Task: estimate the HSE06 on r2SCAN geometries result for an O atom (bonded to 1 Ga and 2 Zn; to 1 Ga and 3 Zn without the defect; 3.20 Å from the defect) at an O vacancy (charge +2; the missing O was bonded to 2 Ga and 1 Zn; nearest metals Ga at 2.2 Å, Zn at 2.3 Å, Ga at 2.6 Å, Zn at 3.0 Å and Ga at 3.3 Å) in amorphous InGaZnO4 of low density (5.24 g/cm³) (remark: such values missed their lab check; a learned potential made the glass; the structure isn't a minimum in HSE06; includes a lasting rearrangement of the glass).
Answer: C_Q (e²qQ/h) of ¹⁷O 4.42 MHz